- SiO$_{2}$(101) (α-cristobalite, 4.9 single silanols/nm²), band of the symmetric C-H stretch of CH3 bonded to N (4 modes per cell) at the reacting site after the step O-Mo(NMe2)3* → O-MoH(NMe2)2* + MeN=CH2 (earlier: Mo(NMe2)4 binds at O-H and loses NMe2 as HNMe2), lateral cell size 1.6 nm²: r2SCAN+rVV10 (remark: not checked against measurements; the product may have lower forms) infrared intensity I$_{⊥}$ (per cell, field perpendicular to the surface plane) 80 km/mol
- amorphous Al2O3 with 7.2 OH per nm², band of the bend of OH bonded to two Al (the highest in wavenumber of 4 such; one mode per cell) at the reacting site after the step O-H* + HfCl4 → O-HfCl3* + HCl, 1.1 nm² cell: GGA-PBEsol (remark: not checked against measurements; one small patch, and a learned potential made the glass; other bonds also changed, which the equation doesn't show; the product may have lower forms; rough, from few k-points) integrated IR absorption intensity per cell, summed over both in-plane polarisations 210 km/mol
- amorphous InGaZnO4 with 6.9 OH per nm², band of the O-H stretch of hydrogen-bonded OH bonded to Ga and In (one mode per cell) at the reacting site before the step O-SiH2(NHtBu)* + H2O → O-SiH2(OH)* + tBuNH2 (earlier: SiH2(NHtBu)2 binds at O-H and loses NHtBu as tBuNH2), 1.2 nm² cell: rev-vdW-DF2 (remark: not checked against measurements; one small patch, and a learned potential made the glass) infrared intensity I$_{⊥}$ (per cell, field perpendicular to the surface plane) 170 km/mol
- dimerized Si(100)-(2×1) slab with one Si–NH$_{2}$ and one Si–H bond per dimer (all Si–NH$_{2}$ on the same side of the row), band of the antisymmetric N-H stretch of NH2 bonded to Si (4 modes per cell), lateral cell size 1.2 nm²: GGA-PBEsol (remark: not checked against measurements) infrared intensity I$_{⊥}$ (per cell, field perpendicular to the surface plane) 3.1 km/mol
- a-Si$_{3}$N$_{4}$ surface (4.3 NH$_{2}$ nm⁻², 4.3 NH nm⁻²), band of the bend of NH bonded to two Si (mixed with the rock of CH3 bonded to N; antisymmetric Si-N stretch of NH bonded to two Si; one mode per cell) at the reacting site after the step N-H* + Hf(NMe2)4 → N-Hf(NMe2)3* + HNMe2, lateral cell size 1.2 nm²: GGA-PBEsol (remark: not checked against measurements; one small patch, and a learned potential made the glass; the product may have lower forms) infrared intensity I$_{⊥}$ (per cell, field perpendicular to the surface plane) 1.9 km/mol
- clean Ru(0001), band of the C-H stretch of CH bonded to two C and O (one mode per cell) at the reacting site after the step AlMe2(OiPr) → AlMe(OiPr)* + Me*, lateral cell size 1.0 nm²: rev-vdW-DF2 (remark: not checked against measurements; the product may have lower forms) infrared intensity I$_{⊥}$ (per cell, field perpendicular to the surface plane) 3.5 km/mol
- hydroxylated (0001) face of La$_{2}$O$_{3}$ in the hexagonal phase with an areal density of 10.0 OH per nm², band of the bend of OH bonded to Hf and two La (the highest in wavenumber of 3 such; one mode per cell) at the reacting site before the step O-H* + O-HfCl3* → (O)2HfCl2* + HCl (earlier: HfCl4 binds at O-H and loses Cl as HCl), lateral cell size 1.2 nm²: GGA-PBEsol (remark: not checked against measurements; one of several forms of this termination) infrared intensity I$_{⊥}$ (per cell, field perpendicular to the surface plane) 31 km/mol
- adsorbate-free ($\bar{1}$11) face of monoclinic-phase HfO$_{2}$, band of the symmetric N-C stretch of CH3 bonded to N (mixed with the Si-O stretch of O bonded to two Hf and Si; the higher in wavenumber of 2 such; one mode per cell) at the reacting site after the step SiMe2(NMe2)2 → SiMe2(NMe2)* + NMe2*, lateral cell size 1.3 nm²: GGA-PBEsol (remark: not checked against measurements; the product may have lower forms; rough, from few k-points) integrated IR absorption intensity per cell, summed over both in-plane polarisations 13 km/mol